- MgV₂P₂O₁₀ [C2/m]: HSE06 shortest bond length from V to its first coordination sphere 1.595 Å, maximum first-shell bond length around vanadium 1.595 Å
- Mg₂V₃O₈ [C2/m]: HSE06 shortest bond length from V to its first coordination sphere 1.816 Å, maximum first-shell bond length around vanadium 2.140 Å